Calculations on gaseous GaH2Et (name: ethyldihydridogallium) with ωB97M-V//ωB97X-D3(BJ) yield a change in cation energy upon geometry optimization from the neutral structure of -0.99 eV.
With ωB97M-V//ωB97X-D3(BJ), we obtain for gaseous Zr(SiCl3)Cl3 (name: trichloro(trichlorosilyl)zirconium) a ΔE_relax (cation, neutral geometry → rearranged cation geometry) of -1.00 eV and a ΔE_relax (anion, neutral geometry → anion geometry) of -0.52 eV.
With ωB97M-V//ωB97X-D3(BJ), we obtain for gaseous TiBr4 (name: titanium tetrabromide) a change in cation energy upon geometry optimization from the neutral structure of -0.43 eV and a ΔE_relax (anion, neutral geometry → anion geometry) of -0.48 eV.
Calculations on gaseous TaF5(AsH3) (name: (arsine)pentafluorotantalum) with ωB97M-V//ωB97X-D3(BJ) yield a ΔE for relaxation of the cation from the neutral geometry to a weakly bound fragment complex of -2.05 eV and a ΔE_relax (anion, neutral geometry → anion geometry) of -0.77 eV.
Calculations on gaseous iPr-fmd (name: the neutral radical of the N,N'-diisopropylformamidinato ligand) with ωB97M-V//ωB97X-D3(BJ) yield a ΔE_relax (cation, neutral geometry → rearranged cation geometry) of -3.35 eV and a ΔE_relax (anion, neutral geometry → anion geometry) of -0.12 eV.
Calculations on gaseous Htriaz (name: 1,3-diisopropyltriazene) with ωB97M-V//ωB97X-D3(BJ) (remark: the ion is at best metastable) yield a ΔE_relax (cation, neutral geometry → rearranged cation geometry) of -1.16 eV.
Calculations on gaseous Ti(SH) (name: (sulfanyl)titanium) with ωB97M-V//ωB97X-D3(BJ) (remark: not a one-electron transition, so may not be a spectrum's first strong band) yield a change in cation energy upon geometry optimization from the neutral structure of -0.04 eV.
With ωB97M-V//ωB97X-D3(BJ), we obtain for gaseous RhCp(CO)(PMe3) (name: carbonyl(cyclopentadienyl)(trimethylphosphine)rhodium) a change in cation energy upon geometry optimization from the neutral structure of -0.40 eV.
Calculations on gaseous Pd(hfac)2 (name: bis(hexafluoroacetylacetonato)palladium) with ωB97M-V//ωB97X-D3(BJ) yield a change in cation energy upon geometry optimization from the neutral structure of -0.26 eV and a ΔE_relax (anion, neutral geometry → anion geometry) of -1.13 eV.
With ωB97M-V//ωB97X-D3(BJ), we obtain for gaseous SiH2(PMe3) (name: dihydrido(trimethylphosphine)silicon) a change in cation energy upon geometry optimization from the neutral structure of -0.69 eV.
Calculations on gaseous GeFI2 (name: fluorodiiodogermyl radical) with ωB97M-V//ωB97X-D3(BJ) yield a change in cation energy upon geometry optimization from the neutral structure of -0.93 eV and a ΔE_relax (anion, neutral geometry → anion geometry) of -0.81 eV.
With ωB97M-V//ωB97X-D3(BJ), we obtain for gaseous SnCl3(OH) (name: trichloro(hydroxo)tin) a change in cation energy upon geometry optimization from the neutral structure of -1.01 eV and a ΔE_relax (anion, neutral geometry → anion geometry) of -1.31 eV.
With ωB97M-V//ωB97X-D3(BJ), we obtain for gaseous Pd(hfac) (name: (hexafluoroacetylacetonato)palladium) (remark: spin-contaminated) a change in cation energy upon geometry optimization from the neutral structure of -0.51 eV.
With ωB97M-V//ωB97X-D3(BJ), we obtain for gaseous ZrF4(CO) (name: carbonyltetrafluorozirconium) (remark: DFT may falsely share the charge between the ion's pieces) a ΔE for relaxation of the cation from the neutral geometry to a weakly bound fragment complex of -1.88 eV.
With ωB97M-V//ωB97X-D3(BJ), we obtain for gaseous MnI(CO)5 (name: pentacarbonyliodomanganese) a change in cation energy upon geometry optimization from the neutral structure of -0.29 eV and a ΔE_relax (anion, neutral geometry → anion geometry) of -0.93 eV.
With ωB97M-V//ωB97X-D3(BJ), we obtain for gaseous Ir(CO)(NO) (name: carbonyl(nitrosyl)iridium) a change in cation energy upon geometry optimization from the neutral structure of -0.28 eV.